Simulation summary

## GeSn3Si2N8 in Pm
DFT-PBEsol results
ε_s: 11.9

## trigonal ZnSiN₂ in No. 156
DFT-PBEsol results
remark: doubtful
ε_s: 10.6

## In2AlBO6 in R32
DFT-PBE results
ε_s: 20.3

## rhombohedral CsPt₂Se₃ in No. 166
DFT-PBEsol results
remark: doubtful
ε_s: 11.9